Calculated properties

Compound; Symmetry; System; Method; Remark; Result
AlCl⁻ + SH channel of dissociative attachment to AlCl(SH) in the gas phase; -; -; B2GP-PLYP-D3(BJ)//ωB97X-D3(BJ); not checked against measurements; 0 K thermochemical threshold energy 1.92 eV
epitaxial Os strained to the in-plane lattice of Al(110); -; -; rev-vdW-DF2; "the same calculation in r2SCAN+rVV10 missed its lab check on wetting; the first layer mixes with or tears the substrate; a form with a torn or sheared substrate is lower"; "ΔE_f (ML 3) per atom vs. unstrained bulk metal 0.46 eV; energy to add 2 monolayers together from the unstrained bulk metal, per cell with one atom in each 1.47 eV"
interstitial O near the interface of amorphous HfO2 on amorphous InGaZn4O7; -; 7.1 Å into the amorphous InGaZn4O7 from interface 1, bonded to 1 In + 1 O + 1 Zn at charge 0, bonded to 1 Ga + 1 In + 1 Zn at charge -2; HSE06; "one site in one model; shallow levels aren't counted; the defect moves or rebonds away from this site"; "stable charge state at the a-InGaZn4O7 VBM 0.00 e; stable charge state with the Fermi level at the conduction band minimum of a-InGaZn4O7 -2 e"
self-trapped holes (a peroxide at charge +2) in amorphous In-Ga-Zn oxide (In:Ga:Zn = 5:1:3); -; mean over sites at the top of the valence band; r2SCAN; "a learned potential made the glass; not checked against measurements, and a related check on crystals missed"; "(+2/0) level's depth below the conduction band minimum 1.14 eV; (+2/0) level relative to the valence band maximum -0.10 eV"
aqueous-phase Si–O bond scission in the SiO2 cluster model Si(OH)3-OSi(OH)3 by HF in the presence of acetic acid; -; microsolvated by 3 additional H2O, c(preassociated etchant) = 1 mol/L, associative path; ωB97M-V/SMD//B3LYP-D4; this method missed its lab check; free energy of the product complex with respect to the isolated reactants at 25 °C 4.0 kJ/mol
c-silicon; -; interstitial Re atom, charge -1, spin 1, about Td symmetry, nucleus: Si with 4 Si at 2.35 to 2.36 Å, 8.17 Å from the atom with the most spin, mean of 12 alike; HSE06; "sensitive to the k-mesh; the isotropic part lacks core polarization"; "isotropic hyperfine constant a(²⁹Si) -3.50 MHz; anisotropic part b of the silicon-29 hyperfine interaction (where A∥ = a + 2b) -0.22 MHz"
wurtzite GaN; P63mc; interstitial Mg; r2SCAN; -; QTAIM charge of the Mg atom with the defect in the +2 charge state 1.69 e
GaF3(s); R-3c; etch reaction GaF3(s) + 3 HI(g) → GaI3(g) + 3 HF(g); rev-vdW-DF2//r2SCAN+rVV10; only r2SCAN+rVV10 has a lab check's verdict; ΔE_rxn per atom removed (overall reaction) 0.52 eV
O⁻ formation from gaseous ScOCl by electron-induced ion-pair dissociation, leaving ScCl⁺; -; -; CCSD(T)//ωB97X-D3(BJ); not checked against measurements; 0 K thermochemical threshold energy 12.39 eV
surface reaction Si2Cl6(ad) → 2 SiCl3(ad) on the Si-terminated (011) face of PtSi (lattice constants b < a < c); -; -; RPBE//rev-vdW-DF2; not checked against measurements; reaction energy E_rxn, non-interacting separate adsorbates -1.48 eV
reaction 3 RhCp(CO)2(g) + 4 SiH4(g) → Rh3Si4(s) + 3 CpH(g) + 6 CO(g) + 13/2 H2(g); -; -; rev-vdW-DF2; this method missed its lab check, putting depositions too far uphill; "reaction energy (electronic) -1.60 eV; ΔG_rxn (200 °C, each gas at 1 bar) -6.93 eV; ΔG_rxn (300 °C, each gas at 1 bar) -7.96 eV; ΔG_rxn (400 °C, each gas at 1 bar) -9.00 eV"
β-Si3N4(0001) surface terminated with 6.0 OH nm⁻² and 6.0 NH nm⁻²; -; "reaction O-[C4H12NSi]* + HfCl4 → O-HfCl3* + [C4H12NSi]Cl at a full inhibitor layer of bis(dimethylamino)dimethylsilane (bound by SiMe2(NMe2)2 + H* → SiC4H12N* + C2H7N; 2.0 per nm²), less one molecule per cell,, 1.50 nm² periodic slab, gas held at 10 Pa"; transition-state theory on rev-vdW-DF2//r2SCAN+rVV10; "not checked against measurements; the slab has a lower form; with estimated vibrations"; log10 of the surface reaction rate constant relative to the adsorbed state, k in s⁻¹, T = 250 °C -21.6
F⁻ formation from gaseous CuF(NH2) by electron-induced ion-pair dissociation, leaving Cu(NH2)⁺; -; -; B2GP-PLYP-D3(BJ)//ωB97X-D3(BJ); "not checked against measurements; the double hybrid and the other functionals disagree"; 0 K thermochemical threshold energy 8.01 eV
O at an interstitial site in amorphous In-Ga oxide (In:Ga = 3:1 at. ratio); -; site where the 0 charge state forms a peroxide anion, each O coordinated to two In, at 2.23 and 2.24 Å for one O and 2.07 and 2.17 Å for the other; DD-PBE0; "a learned potential made the glass; not checked against measurements, and a related check on crystals missed; a single hole may be bound too weakly; one site in one model"; effective U of the defect -1.19 eV
CH3C(CH)CH2 adsorbed on the N/Ti termination of TiN(100); -; -; rev-vdW-DF2; -; "sum of net atomic Bader charges over the adsorbate -0.91 e; adsorbate-induced work function change, one adsorbate per 1.07 nm² 0.57 eV; maximum harmonic vibrational wavenumber of the adsorbate 3013 cm-1"
polar orthorhombic (space group No. 29) Hf0.5Zr0.5O2 co-substituted with Y (3.12% of cation sites) and Gd (3.12% of cation sites) plus compensating O-site vacancies (1.56% of O sites); -; stress-free, one Hf15Zr15YGdO63 SQS, homogeneous ferroelectric reversal along the tetragonal-mediated path; r2SCAN+rVV10; "this method missed its lab check; real films switch at far lower fields"; "intrinsic coercive field for forward switching, from the steepest slope of the energy path 11.0 MV/cm; intrinsic E_c from the steepest slope of the path (backward) 8.4 MV/cm"
Zn in place of one Mo atom in the top plane of the Mo(110) surface; -; -; r2SCAN+rVV10 on rescaled rev-vdW-DF2 geometries; the same calculation in rev-vdW-DF2 missed its lab check on pure metals; "substitution energy of Zn for Mo relative to bulk Zn and bulk Mo -0.52 eV; segregation energy E_seg with respect to the same type of site at a depth of 4.4 Å (negative if this site is favoured) -1.03 eV"
F at an interstitial site in amorphous Ga-Zn oxide (Ga:Zn = 1:1 at. ratio); -; fluoride site at q = -1, bond lengths F–Zn 1.96 and 2.22 Å, F–Ga 1.98 Å, E_F at the CBM, referenced to ½F2; r2SCAN; "a learned potential made the glass; not checked against measurements; one site in one model"; formation energy at charge -1 -3.15 eV
indium gallium oxide (amorphous, 1 In per 2 Ga); -; "O atom (bonded to 2 In and 2 Ga; 2.73 Å from the defect) at an O vacancy holding two H (charge 0; as two H on metals; the missing O was bonded to 4 Ga; nearest metals Ga at 1.6 Å, Ga at 2.1 Å, Ga at 2.3 Å, Ga at 2.3 Å and Ga at 3.2 Å)"; r2SCAN; "not checked against measurements; a learned potential made the glass; with the core hole its sign may differ"; "initial-state O 1s binding energy relative to the average for oxygen in the defect-free film -0.14 eV; initial-state O 1s core-level binding energy shift relative to the same atom in the defect-free structure -0.01 eV"
transition state of the gas-phase protolysis Ni(CH2CHCH2)Cp + CH3OH → Ni(CH2CHCH2)(CH3O) + CpH; -; singlet reaction channel; ωB97X-D3(BJ); -; "bond-breaking Ni···C distance 2.23 Å; MBO of the breaking Ni–C bond 0.77; bond-breaking H···O distance 1.39 Å; MBO of the breaking H–O bond 0.26; r_Ni–O (forming bond) 1.88 Å; MBO of the forming Ni–O bond 0.56"
LaPd; Cmcm, No. 63; -; r2SCAN+SOC; not checked against measurements; "product of bulk resistivity and electron mean free path for current along a, with constant mean free path 13.0 ×10⁻¹⁶ Ω m²; ρλ along the b axis at constant λ 17.0 ×10⁻¹⁶ Ω m²; ρλ along the c axis at constant λ 9.37 ×10⁻¹⁶ Ω m²; directionally averaged resistivity–mean free path product, constant-λ approximation 12.4 ×10⁻¹⁶ Ω m²"
splitting of chemisorbed CH3CH2CHC into adsorbed CH3CHCHC and a hydrogen adatom on Si-terminated WSi2(112) with the tetragonal structure; -; -; RPBE//rev-vdW-DF2; not checked against measurements; reaction energy E_rxn, non-interacting separate adsorbates -0.69 eV
gaseous Cu4(C3H9O3P)4(O2CCF3)4 in the saturated vapor over solid Cu4(C3H9O3P)4(O2CCF3)4 (C3H9O3P has SMILES COP(OC)OC); -; molecular crystal, space group P-1, 2 formula units per primitive cell, an ordered model of a disordered crystal; r2SCAN-D4//rev-vdW-DF2; "the same calculation in rev-vdW-DF2 missed its lab check on differences between like compounds; melting and decomposition are ignored; this method overstates metal-organics' vapor pressures, on average over tenfold; a very soft mode may overstate the entropy and pressure"; equilibrium mole fraction at the temperature corresponding to a vapor pressure of 1 mmHg 0.20
oxidative addition Ni(PF3)3(g) + SiH4(g) → NiH(SiH3)(PF3)3(g); -; -; transition-state theory with Eckart tunneling on PBE0-D3(BJ)//ωB97X-D3(BJ); "the same calculation in ωB97M-V missed its lab check on rates; part of the path wasn't followed, so the barrier may be higher; needs a change of spin, so may be far slower; may be far slower at low pressure; a path in another spin may be far faster"; "triplet-channel log₁₀[k_∞(100 °C)/(cm³ molecule⁻¹ s⁻¹)] -35.0; triplet-channel log₁₀[k_∞(200 °C)/(cm³ molecule⁻¹ s⁻¹)] -30.2; triplet-channel log₁₀[k_∞(300 °C)/(cm³ molecule⁻¹ s⁻¹)] -27.1; triplet-channel log₁₀[k_∞(400 °C)/(cm³ molecule⁻¹ s⁻¹)] -24.8"
ring-C6 adsorbed on Rh(211); -; ring-C6: a ring of bare carbon atoms; rev-vdW-DF2; this method missed its lab check; formation energy with CH4(g) and H2(g) as reference states 10.15 eV
amorphous TiO2 with 4.1 OH/nm²; -; "reaction [C6H6N]* + TiCl4 → Cl* + [C6H6N]TiCl3 at a full inhibitor layer of aniline (bound by aniline + OH* → C6H6N* + H2O; 2.7 per nm²), less one molecule per cell,, 1.46 nm² of surface per supercell"; rev-vdW-DF2//r2SCAN+rVV10; "not checked against measurements; one patch of a glass that a learned potential made"; overall energy change of reaction from isolated reactants to isolated products -0.02 eV
gas-phase dissociative ionization e⁻ + SiMe(CF3) → Si(CF3)⁺ (rearranged) + CH3 + 2 e⁻; -; -; PBE0-D3(BJ)//ωB97X-D3(BJ); not checked against measurements; 0 K thermochemical threshold energy 9.97 eV
amorphous SiO2 with 4.1 OH/nm²; -; "bis(tert-butylimido)bis(dimethylamido)molybdenum adsorbed on a full inhibitor layer of acetic acid (bound by AcOH + OH* → C2H3O2* + H2O; 3.4 per nm²), less one molecule per cell,, 1.45 nm² of surface per supercell"; transition-state theory on HSE06-D3(BJ)//r2SCAN+rVV10; "not checked against measurements; one patch of a glass that a learned potential made; the slab has a lower form; with estimated vibrations"; "Arrhenius parameter E_a of molecular desorption at 250 °C 0.91 eV; log10 of the rate coefficient for molecular desorption in s⁻¹ at 150 °C 8.8; log10 of the rate coefficient for molecular desorption in s⁻¹ at 250 °C 10.9; log10 of the rate coefficient for molecular desorption in s⁻¹ at 350 °C 12.3"
O vacancy near the interface of orthorhombic Hf0.5Zr0.5O2(100) on amorphous SiO2; -; 5.0 Å into the amorphous SiO2 from interface 1, total charge 0, reaction: Si-Si + H2 → Si-H + H-Si; r2SCAN+rVV10 + transition-state theory with a kT/h prefactor; "one path at one site in one model; may include a change elsewhere in the stack; not checked against measurements"; "common logarithm of the forward rate coefficient in s⁻¹, with zero-point correction, at 125 °C -13.2; common logarithm of the forward rate coefficient in s⁻¹, with zero-point correction, at 400 °C -2.3; log10(k_rev/s⁻¹) with zero-point energy correction at 125 °C -21.9; log10(k_rev/s⁻¹) with zero-point energy correction at 400 °C -7.4"
isolated neutral As–Se atom pair; -; lowest-energy state found, zero impact parameter, as a function of c.m. collision energy; scalar-relativistic PBE0; not checked against measurements; "distance of closest approach at 1000 eV 0.602 Å; distance of closest approach at 3000 eV 0.4189 Å"
gaseous MoCl2(NCMe)⁻; -; quartet, anion of: (acetonitrile)dichloromolybdenum; ωB97M-V//ωB97X-D3(BJ); a ground state's spin is unsure; ΔE_elec (doublet − quartet) 0.15 eV
isolated neutral Lu–Au atom pair; -; lowest-energy state found, classical scattering from the repulsive branch, as a function of c.m. collision energy; scalar-relativistic MP2; not checked against measurements; "momentum transfer cross-section σ_mt at a collision energy of 100 eV 5.32 Å²; momentum transfer cross-section σ_mt at a collision energy of 300 eV 3.57 Å²"